Computed values

Crystal  Symmetry  Case  Theory  Result  measured
Co5Pt4  I4/mmm  -  r2SCAN+DMFT at 600 K with a fixed double counting  sensitivity of the electrical resistivity to a factor-of-ten decrease in the assumed scattering rate 31 %; κe(600 K) from paramagnetic DMFT 44.4 W/(m·K)  -
silicon(IV) oxide  C2/m  -  DFT-r2SCAN  compression modulus 38 GPa  SiO2 (amorphous, fused silica): bulk modulus 38 GPa
Hf6O  R-3  (2-1-13) surface  DFT-r2SCAN  surface formation energy 2.1 J m-2  -
BiNb3NiO13Pb3  Cc  -  DFT-r2SCAN  site magnetic moment (max.) 1.64 Bohr magnetons  -
TmZnGa  P63mc  -  DFT-r2SCAN  heat of formation -0.7 eV atom⁻¹  -
AgGa3  Pmm2  -  r2SCAN+rVV10  G-modulus 22 GPa; Young's modulus E 59 GPa  -
GaAlO3  P63/mmc  temperature: 300, grain: 20, mass of: Al, mass: 69.7  Boltzmann equation in r2SCAN, with Al's mass set to 69.7  κl,avg (300 K, BTE, r2SCAN, mass of one element modified) 12.99 W/(m·K); lattice thermal conductivity along the most conductive direction at room temperature (BTE, r2SCAN, atomic mass of one element changed) 13.40 W/(m·K); lattice thermal conductivity along the least conductive direction at room temperature (BTE, r2SCAN, one element's atomic mass modified) 12.16 W/(m·K); ratio of κph along the most conductive direction to that along the least conductive at room temperature with one element assigned a different mass (Boltzmann transport, r²SCAN meta-GGA) 1.10; orientationally averaged lattice thermal conductivity κl at room temperature with monoisotopic elements and mass substitution on one species (Peierls–Boltzmann equation, r2SCAN) 13.04 W/(m·K); average frequency-normalised phonon broadening at room temperature from Boltzmann transport in r2SCAN with a modified mass for one element 2.23 %  -
As2Te3  P21/c  temperature: 300, bands: hse06, carriers: holes, doping: 19  r2SCAN's bands fitted to HSE06's (with spin-orbit coupling)  energy gap Eg of the band structure used, at the HSE06+SOC level 1.06 eV  -
F6SnTi  R-3  (11-20) surface  DFT-r2SCAN  surface formation energy 0.1 J m-2  -
trithorium tetranitride  I-43d  -  G₀W₀@r2SCAN (with r2SCAN's spin-orbit coupling added)  computed smallest direct gap from G0W0 with spin-orbit coupling 2.33 eV; computed G₀W₀+SOC gap difference Eg(direct) − Eg(fundamental) 0.00 eV  -
cubic zirconium monophosphide  -  -  DFT-r2SCAN  compression modulus 142 GPa  -
H7Li6Pd2  Fm-3m  -  DFT-PBEsol  net spin moment 0.0 μB per atom  -
MoSi3Tc4  I4/mcm  (1 1 0) surface  DFT-r2SCAN  E_vac − EF 4.8 eV  -
GeO6Si2  P212121  -  DFT-HSE06  computed electronic band gap 6.4 eV  -
Sr2AlSiBO7  P21  -  DFT-r2SCAN  static dielectric constant ε0 8  -
Cs2CdSn  Cmcm  -  DFT-HSE06  computed electronic band gap 0.6 eV  -
Al9Co2Sr  I41/amd  (1 0 1) surface, treated as non-magnetic  DFT-r2SCAN  surface formation energy 1.0 J m-2  -
Ni3PdCd2Ga2  P4/mmm  spin-orbit: if heavy  isotropic Eliashberg theory in r2SCAN  superconducting critical temperature Tc (isotropic Migdal–Eliashberg, r2SCAN, with any spin–orbit coupling correction) 0.0 K  -
FeMoO3  P-1  -  r2SCAN+U  volume 11 Å3/atom  -
B4NiO7  Cmcm  temperature: 300  Boltzmann equation in PET-OMat, on a structure that the potential relaxed and DFT didn't  coherence (tunnelling) conductivity normalised to total κL at room temperature (BTE, MLIP force constants) 2.33 %; four-phonon scattering fraction for heat-carrying phonons at room temperature (BTE, MLIP) 2.1 %; phonon mean-free-path at a normalised accumulated thermal conductivity of 0.5 at room temperature (Peierls–Boltzmann equation, ML interatomic potential) 102.7 nm; lattice thermal conductivity along the a axis at room temperature from the Boltzmann transport equation with a machine learning interatomic potential 25.56 W/(m·K); lattice thermal conductivity along the b axis at room temperature from the Boltzmann transport equation with a machine-learning potential 26.20 W/(m·K); κL along c at room temperature (MLIP-BTE) 27.30 W/(m·K)  -
Co4Ni4Pd  I4/mmm  pair: Co Ni  a learned potential, in random cells that it relaxed and DFT didn't  ordering energy ΔE_ord from a machine-learned interatomic potential, in cells optimised with that potential and not with DFT 9 meV per atom  -
tungsten diboride  Pmmn  (2 1 0) surface  DFT-r2SCAN  E_vac − EF 4.1 eV  -
AgAl4Ga  R-3m  -  revTPSS  heat of formation 0.0 eV atom⁻¹  -
Ag3Ba2InSn4  P-4m2  -  Eliashberg theory (on r2SCAN's linear response, with PBEsol's spin-orbit correction)  λ⟨ω²⟩ (r2SCAN, with any SOC correction) 54 meV²; logarithmic average phonon frequency ω_log in r2SCAN, including any spin-orbit correction 6.0 meV  -
Au2Br6LuTl  P1  -  HSEsol  heat of formation -1.0 eV atom⁻¹  -
Li2MgNb4O8  P2/m  -  DFT-r2SCAN  density 5.73 g cm⁻³; ΔE vs. competing phases 36 meV per atom; crystal binding energy relative to isolated atoms 6.19 eV atom⁻¹  -
Heusler GaRu2Ta  -  -  DFT-HSE06  computed electronic band gap 0.3 eV  -
AuHfIr2Mg2  P4/mmm  (0 0 1) surface  DFT-PBEsol  surface formation energy 1.3 J m-2  -
CRe2W  P3m1  -  DFT-r2SCAN  heat of formation 0.0 eV atom⁻¹  -
BeO5SiSn  P21/m  -  DFT-r2SCAN  density 4.17 g cm⁻³; ΔE vs. competing phases 139 meV per atom; crystal binding energy relative to isolated atoms 5.66 eV atom⁻¹  -
MgCdSe4  R-3  temperature: 600, bands: hse06, carriers: holes, doping: 19  strained cells' stresses (r2SCAN+rVV10)  longitudinal elastic constant cl (input to AMSET) 97 GPa  -
GaSbTe3Zn3  Pmm2  temperature: 300, grain: 50  r2SCAN+rVV10  largest eigenvalue of κ_lat (r2SCAN, phonon BTE, T = 300 K) 14.31 W/(m·K); mean κ_lat at room temperature with no phonon–isotope scattering (r2SCAN phonon BTE) 13.56 W/(m·K); proportion of heat-carrying phonon scattering due to four-phonon interactions in an r2SCAN BTE calculation at room temperature 15.2 %; phonon mean-free-path at a normalised accumulated thermal conductivity of 0.5 at room temperature (Peierls–Boltzmann equation, r²SCAN) 239.2 nm; lattice thermal conductivity κa at room temperature from r2SCAN BTE calculations 14.31 W/(m·K); lattice contribution to the thermal conductivity along b at room temperature (Boltzmann transport, r2SCAN meta-GGA) 13.18 W/(m·K)  -